Calculated properties

the reaction H2O* + I* → HI* + OH* on Ni/Si-terminated NiSi(010) (axes b < a < c) by harmonic transition-state theory on optB88-vdW//rev-vdW-DF2 (remark: the same calculation in rev-vdW-DF2 missed its lab check on barriers) => log10 of the forward rate constant in s⁻¹ at 200 °C, per site at unit coverages 5.4, log10 of the forward rate constant in s⁻¹ at 300 °C, per site at unit coverages 6.7, log10 of the forward rate constant in s⁻¹ at 400 °C, per site at unit coverages 7.6, base-10 logarithm of the per-site reverse rate constant in s⁻¹ at 300 °C and unit coverages 9.1
indium zinc oxide (amorphous, 1 In per 2 Zn), O atom (bonded to 1 In and 3 Zn; 3.76 Å from the defect) at interstitial H (charge +1; as a hydroxyl; nearest metals Zn at 2.3 Å, In at 2.5 Å, In at 2.6 Å, In at 2.8 Å and In at 2.9 Å) by DFT-r2SCAN (remark: such values missed their lab check; a learned potential made the glass; the sign means little, as η is near 1) => ¹⁷O quadrupole coupling C_Q (eQV_zz/h) 2.52 MHz, electric field gradient asymmetry parameter 0.90
adsorption of CHF3 on bare hexagonal La2O3(0001), intact molecule, surface coverage 0.83 nm^-2 by r²SCAN+rVV10 => surface deformation energy 0.02 eV, ΔE_def of the adsorbate 0.01 eV, adsorbate-surface interaction energy relative to the deformed fragments -0.42 eV, nonlocal correlation contribution to the adsorption energy (dispersion) -0.17 eV, zero-point energy change upon adsorption (ΔZPE) 0.02 eV, highest-frequency harmonic mode of the adsorbate 3157 cm⁻¹
polar orthorhombic (Pca21) HfO2 with Ti on 12.5% of the cation sites, (001) film at -2% biaxial strain, one quasi-random Hf28Ti4O64 cell, lowest unconstrained path found for polarization reversal in 32 formula units by DFT-PBEsol (remark: not checked against measurements; the path passes a structure below both polar states) => transition-state energy for polarization switching, relative to the initial polar state 21.0 meV per formula unit
CH3CH* dissociation to CH3C* + H* at the (100) surface of rhodium by r²SCAN+rVV10//rev-vdW-DF2 (remark: the same calculation in rev-vdW-DF2 missed its lab check) => reaction barrier measured from the adsorbed reactant 0.03 eV
4H-silicon carbide, sulfur incorporated on the carbon sublattice complexed with vanadium incorporated on the silicon sublattice, 4H polytype, charge +1, spin 1, on the quasi-cubic site of C and the quasi-cubic site of Si, about C3v symmetry, nucleus: Si with 4 C at 1.85 to 1.93 Å, 2.71 Å from the atom with the most spin, mean of 3 alike by DFT-HSE06 (remark: the isotropic part lacks core polarization) => smallest-magnitude principal value of the ²⁹Si hyperfine tensor -16.6 MHz, ²⁹Si A-tensor principal component of second-largest magnitude -17.3 MHz, largest-magnitude principal value of the ²⁹Si hyperfine tensor -19.5 MHz
the reaction CH3CH(CH3)OH* → CH3CH(CH2)OH* + H* on Ru(0001) precovered with 1.9 chd per nm², 1.59 nm² cell, chd: 1,3-cyclohexadiene by harmonic transition-state theory on optB88-vdW//rev-vdW-DF2 (remark: the same calculation in rev-vdW-DF2 missed its lab check on clean surfaces' barriers; may be too fast, as any rise to the separated fragments isn't counted) => log10 k_f(200 °C) in s⁻¹ 4.1, log10 k_f(300 °C) in s⁻¹ 5.5, log10 k_f(400 °C) in s⁻¹ 6.5
Si–O bond cleavage in Si(OSiH3)(OH)F-OSiH3 (a cluster model of SiO2) by aqueous F⁻ in the presence of NH4⁺, 3 extra explicit H2O, [preassociated etchant] = 1 M, associative mechanism by r²SCAN-D4/SMD//B3LYP-D4 (remark: this method missed its lab check; the change with temperature is unreliable) => log10 of the per-bond transition state theory rate in s⁻¹ at 80 °C with 1 M preformed etchant complex 2.0
gallium zinc oxide (amorphous, 1 Ga per 1 Zn), O atom (neighbours Ga at 1.93 Å (which has 5 O), Ga at 1.95 Å (4 O), Zn at 2.01 Å (4 O), Zn at 2.22 Å (4 O); 2.64 Å from the defect) at an O vacancy (charge 0; the missing O was bonded to 1 Ga and 3 Zn; nearest metals Zn at 1.4 Å, Zn at 1.8 Å, Zn at 2.1 Å, Ga at 2.2 Å and Ga at 3.5 Å), 1 eV broadening, energies calibrated against the measured ZnO peak by LAK with a full core hole on r²SCAN geometries (remark: not checked against measurements; a learned potential made the glass) => O K-edge absorption cross section at the 1st of 3 peaks 1.14 Mb, O K-edge XAS intensity at the top of peak 2 of 3 (as a cross section) 0.56 Mb, O K-edge XANES intensity at the top of peak 3 of 3 (as a cross section) 0.74 Mb
CoCp(CO)2 adsorbed on hydroxylated monoclinic HfO2(001), with 7.6 bridging OH per nm², intact molecule, surface coverage 0.95 nm^-2 by RPBE-D3//r²SCAN+rVV10 (remark: not checked against measurements) => adsorption energy, defined as E(adsorbate/surface) − E(surface) − E(free adsorbate) -0.66 eV
CN adsorbed on the Ru/Si-terminated (110) facet of RuSi with CsCl-type structure at an Si precoverage of 14.4 per nm², slab cell with a surface area of 0.97 nm² by rev-vdW-DF2 (remark: the surface itself rearranges; an adsorbed state may be short-lived) => net Bader charge of the adsorbate -0.85 e, change in work function due to adsorption 1.22 eV, harmonic ν_max of the adsorbate 2166 cm⁻¹
W [Pm-3n], Cl trapped at a vacancy, the lowest of the inequivalent W sites by r²SCAN+rVV10 on rescaled r²SCAN geometries (remark: not checked against measurements) => base-10 logarithm of the number of vacancies per host atom needed to bind half of the chlorine atoms at 100 °C -78.1, base-10 logarithm of the number of vacancies per host atom needed to bind half of the chlorine atoms at 400 °C -43.7, base-10 logarithm of the number of vacancies per host atom needed to bind half of the chlorine atoms at 800 °C -27.7